Calculated properties

Compound & Space group & Theory & Result \\
\hline
Cu$_3$TmBa$_2$O$_6$ & P4/mmm & r2SCAN & electron DOS mass m$_{de}$ 2.4 m₀; electron effective density of states (Nc) at 300 K 9.2e+19 cm^-3; CB1–CB2 separation within the CBM spin channel 0.00 eV; m$_{h}$ 3.1 m₀; m*$_{DOS}$,h 9.1 m₀; effective density of states in the valence band at 300 K 6.9e+20 cm^-3 \\
Tl$_{3}$ErBr$_{6}$ & C2 & r2SCAN+rVV10 & Er–Br nearest-neighbor distance 2.76 angstrom; Tl–Br nearest-neighbor distance 3.21 angstrom \\
NiPd4Au3 & I4/mmm & r2SCAN & Drude plasma energy ħΩ_p 5.22 eV; Fermi velocity v$_{F}$ (rms) 5.23 ×10⁵ m/s; λ × ρ$_{0}$ 11.6 ×10⁻¹⁶ Ω m²; ω$_{p}$,min 5.13 eV; ω$_{p}$,max 5.27 eV; resistivity–mean free path product along the best axis 11.1 ×10⁻¹⁶ Ω m² \\
Tl2LaYSe4 & P2/m & r2SCAN+rVV10 & electron effective mass 0.92 m₀ \\
La2Co3RuGe4 & P-4m2 & r2SCAN & shear modulus 68.3 GPa; elastic modulus 171 GPa; ν 0.25; mass density 7.96 g/cc; modulus of hydrostatic compression 111 GPa; universal anisotropy 0.27 \\
La$_{5}$AcN$_{6}$ & C2/m & r2SCAN & cell volume per atom 19 A^3/atom \\
Rb$_{4}$Te$_{2}$S$_{5}$ & Cm & r2SCAN+rVV10 & electron DOS mass m$_{de}$ 1.1 m₀; electron effective density of states (Nc) at 300 K 2.7e+19 cm^-3; energy difference between the first and second conduction bands 0.42 eV; m$_{h}$ 14 m₀; m*$_{DOS}$,h 13 m₀; effective density of states in the valence band at 300 K 1.2e+21 cm^-3 \\
Sc4P3Te & P63/mmc & r2SCAN & DOS at the Fermi level 0.20 per eV per atom \\
Pd2P2O7 & C2/c & r2SCAN & 4d-projected electron count per Pd site in the occupied bands 8.5; occupied Pd 4d band center relative to the valence band maximum -1.55 eV; 3p-projected electron count per P site in the occupied bands 1.1; occupied P 3p band center relative to the valence band maximum -6.93 eV; 2p-projected electron count per O site in the occupied bands 5.0; occupied O 2p band center relative to the valence band maximum -4.77 eV \\
NbRu2Pt & P4/mmm & r2SCAN & Nb–Ru nearest-neighbor distance 2.75 angstrom; Ru–Pt nearest-neighbor distance 2.75 angstrom \\
BaAu$_{10}$In & Pmmm & r2SCAN & DOS at the Fermi level 0.35 per eV per atom \\
WPdAu & P4/nmm & r2SCAN & C11 375 GPa; C12 106 GPa; C13 163 GPa; C33 236 GPa; C44 37.5 GPa; C66 14.3 GPa \\
La$_{5}$Mo$_{4}$O$_{16}$ & P1 & r2SCAN+U shifted to the HSE06 gap & calculated absorption edge offset above E$_{g}$ 0.40 eV; direct absorption onset at α = 10 μm⁻¹ 3.77 eV; α$_{dir}$(589 nm) 6.6 per μm; ideal solar cell efficiency for a 0.5 μm thick absorber with direct absorption only 17.7 % \\
AgC2N3 & P3121 & r2SCAN+rVV10 & m$_{n}$* parallel to the (001) plane 0.82 m₀; electron effective mass along c 0.41 m₀ \\
Pd$_{8}$Au$_{2}$In & C2/m & r2SCAN & 5p-projected electron count per In site in the occupied bands 1.9; E$_{F}$-referenced center of mass of the occupied In 5p partial DOS -3.62 eV \\
LaCu$_{4}$Si$_{3}$ & P4/mmm & r2SCAN & mean La Bader volume 20.1 Å3; mean Cu Bader volume 14.0 Å3; mean Si Bader volume 16.8 Å3 \\
NaZnP & P4/nmm & r2SCAN shifted to the HSE06 gap & long-wavelength refractive index 2.79; ε$_{inf}$ 7.77; real part of the complex refractive index at 589 nm 3.10; birefringence Δn at long wavelengths 0.146; optical anisotropy Δn (589 nm) 0.241; direct absorption onset at α = 1 μm⁻¹ 2.29 eV \\
C$_{3}$H$_{10}$ClN$_{3}$S & P$\bar{1}$ & r2SCAN+rVV10 & C44 3.9 GPa; C55 9.2 GPa; C66 11.6 GPa; C14 -1.3 GPa; C15 5.6 GPa; C16 -0.3 GPa \\
AuNpN & P4/nmm & r2SCAN & average QTAIM charge of Au -0.59 e; average QTAIM charge of Np 2.05 e; average QTAIM charge of N -1.46 e \\
C$_{13}$H$_{19}$NO$_{3}$ & P$\bar{1}$ & r2SCAN+rVV10 & m$_{h}$* (10° from b*) 4.0 m₀; m$_{h}$ at 7° to [100] 22 m₀ \\
La$_{2}$MnIr$_{3}$ & R$\bar{3}$m & r2SCAN & largest spin magnetic moment in an atom-centered sphere 3.61 Bohr magnetons \\
CsRb$_{2}$CdF$_{5}$ & Immm & r2SCAN & r2SCAN band gap without spin-orbit coupling 5.05 eV \\
LaY4Mg & P4/mmm & r2SCAN & log-log slope of magnetic moment versus volume 0.63; modulus of hydrostatic compression 38.0 GPa \\
Sn$_{4}$AsTe$_{2}$Se & P2/m & r2SCAN+rVV10 & C46 18.7 GPa \\